Computed values

PET-MAD-S 1.6 (machine-learned potential) gives K4Ca2Cd2Bi3Sb [#42] a transverse speed of sound in a polycrystal of 1.677 km/s and an elastic Debye temperature of 167.4 K.

PET-OMAD-S (machine-learned potential) predicts that Mg2SnGeP4 [#82] has a transverse speed of sound in a polycrystal of 2.871 km/s and an elastic Debye temperature of 334.6 K.

PBEsol predicts that Tl2SnPbS3 [#8] has a transverse speed of sound in a polycrystal of 1.489 km/s and an elastic Debye temperature of 165.7 K.

PET-OMAD-S (machine-learned potential) predicts that Ca3InPd4 [#229] has a transverse speed of sound in a polycrystal of 1.792 km/s and an elastic Debye temperature of 223.8 K.

PBEsol gives SiSn [#24] a transverse speed of sound in a polycrystal of 2.838 km/s and an elastic Debye temperature of 314.4 K.

PBEsol gives Tl2PdHgI6 [#12] a transverse speed of sound in a polycrystal of 0.908 km/s and an elastic Debye temperature of 90.88 K.

Stillinger-Weber (force field) predicts that Cd6Se3TeS2 [#157] has a transverse speed of sound in a polycrystal of 2.399 km/s and an elastic Debye temperature of 262.4 K.

PET-OMAD-S (machine-learned potential) predicts that B3As2N [#36] has a transverse speed of sound in a polycrystal of 5.612 km/s and an elastic Debye temperature of 837.6 K.

PBEsol predicts that Ag2TaPO6 [P-1] has a transverse speed of sound in a polycrystal of 2.002 km/s and an elastic Debye temperature of 280.5 K.

HSE06 gives CuBSSe [#9] a transverse speed of sound in a polycrystal of 3.408 km/s and an elastic Debye temperature of 452.6 K.

PBEsol predicts that Mg2TaO3 [#164] has a transverse speed of sound in a polycrystal of 3.855 km/s and an elastic Debye temperature of 598.6 K.

PET-OMat-S (machine-learned potential) gives ZnCdInPN4 [#7] a transverse speed of sound in a polycrystal of 3.266 km/s and an elastic Debye temperature of 463.8 K.

PBEsol gives InAl2NP2 [#119] a transverse speed of sound in a polycrystal of 3.385 km/s and an elastic Debye temperature of 432.9 K.

PBEsol gives MnPd5 [#189] (remark: not the ground state) a transverse speed of sound in a polycrystal of 2.162 km/s and an elastic Debye temperature of 297.7 K.

PBEsol gives In6PSb5 [C222] a transverse speed of sound in a polycrystal of 1.976 km/s and an elastic Debye temperature of 204.9 K.

PBEsol predicts that RbGaBr2Cl [#2] has a transverse speed of sound in a polycrystal of 0.978 km/s and an elastic Debye temperature of 100.2 K.

PBEsol gives KNaTiWN4 [#82] a transverse speed of sound in a polycrystal of 2.569 km/s and an elastic Debye temperature of 338.7 K.

r2SCAN predicts that Sc2AlN3 [#47] has a transverse speed of sound in a polycrystal of 6.398 km/s and an elastic Debye temperature of 959.6 K.

PET-OMat-S+D3(BJ) (machine-learned potential) gives BaSr3Bi2In2S10 [#8] a transverse speed of sound in a polycrystal of 2.192 km/s and an elastic Debye temperature of 248.0 K.

MACE-MPA-0 (machine-learned potential) predicts that HfMn3CuZn [#160] has a transverse speed of sound in a polycrystal of 2.362 km/s and an elastic Debye temperature of 331.5 K.

r2SCAN gives BaAs2P [C2/m] a transverse speed of sound in a polycrystal of 2.186 km/s and an elastic Debye temperature of 240.8 K.

PET-OMAD-S (machine-learned potential) predicts that BaSr3Cl4Br4 [I4mm] has a transverse speed of sound in a polycrystal of 1.759 km/s and an elastic Debye temperature of 187.1 K.

HSEsol predicts that SrNiAuZn2 [Cmcm] has a transverse speed of sound in a polycrystal of 1.579 km/s and an elastic Debye temperature of 198.6 K.

r2SCAN predicts that LaY2AlC [#123] has a transverse speed of sound in a polycrystal of 3.405 km/s and an elastic Debye temperature of 381.9 K.